Computed values

Calculations on Zr3Co2Au [P4/mmm] with DFT-r2SCAN (remark: doubtful: the cells may be in different spin or electronic states, so their differences needn't come from the stated change) yield a density of states within about 0.4 eV of the Fermi level of 0.731 states/eV per atom.
Calculations on Co substituting for Ni (site 1 of 2) in Ni3Al2 [Fdd2] (1 in 18) with DFT-PBEsol yield a density of states within about 0.4 eV of the Fermi level of 0.692 states/eV per atom.